Simulation summary

Calculations on the (1 1 0) face of BaSr2Zn (space group P4mm, tetragonal) (8.5-Å-thick slab) with PET-OMAD-S (machine-learned potential) yield a surface formation energy of 0.32 J m⁻².

Calculations on the (11-20) face of Rb2NaRhBr6 (space group P-3m1, trigonal) (11.0-Å-thick slab) with HSE06 hybrid DFT yield a surface formation energy of 0.12 J m⁻².

With WC, we obtain for the (11-20) face of MgCd2HgTe4 (space group R3m, rhombohedral) (11.5-Å-thick slab) (remark: doubtful: it includes the strain energy of another functional's geometry) a surface formation energy of 0.30 J m⁻².

With PET-MAD-S 1.6 (machine-learned potential), we obtain for the (0 0 1) face of calcium nitride fluoride (space group Fd-3m, cubic) (7.4-Å-thick slab) a surface formation energy of 0.70 J m⁻².

With DFT (PBEsol), we obtain for the (1 1 0) face of SnPo (space group F-43m, cubic) (12.7-Å-thick slab) (remark: doubtful: the cells may differ in a second way, such as a distortion that only some of them made, so their differences needn't come from the stated change) a surface formation energy of 0.05 J m⁻².

Calculations on the (0 0 1) face of PtAu5Cu6 (space group Immm, orthorhombic) (11.8-Å-thick slab) with r2SCAN meta-GGA yield a surface formation energy of 1.35 J m⁻².

Calculations on the (100) surface of YPdAuAg (space group I-4m2) (4.2 Å film) with r2SCAN+SOC (remark: doubtful: it includes the strain energy of another functional's geometry) yield a surface formation energy of 1.15 J m⁻².

With DFT (PBEsol), we obtain for the (10-10) face of Hf2AlB6 (space group P6/mmm, hexagonal) (13.9-Å-thick slab) a surface formation energy of 3.60 J m⁻².